Computed values

An O atom (neighbours Zn at 1.99 Å (which has 4 O), Zn at 2.04 Å (4 O), Zn at 2.08 Å (5 O), In at 2.20 Å (6 O); 2.51 Å from the defect) at interstitial H (charge -1; as H on metal; nearest metals Zn at 1.6 Å, Zn at 1.9 Å, In at 2.5 Å, Zn at 2.7 Å and In at 2.8 Å) in a-InGaZnO₄ obtained at a quenching rate of 3 K ps⁻¹ was studied in r2SCAN ΔSCF (remark: not checked against measurements; a learned potential made the glass; usually not the lowest form at this charge; includes a lasting rearrangement of the glass; without the cell's charged background, about 0.2 eV higher per unit of positive charge), where its core-level O 1s binding-energy shift (relative to its element's mean in the defect-free film) equals -0.58 eV.

InMe2Cl adsorbed on α-cristobalite SiO2(101) with 4.9 single silanols per nm² (molecular adsorption, coverage 0.61 nm⁻²) was studied in r2SCAN+rVV10, where its net Bader charge on the adsorbate equals 0.03 e and its vacuum level shift on adsorption equals -0.03 eV.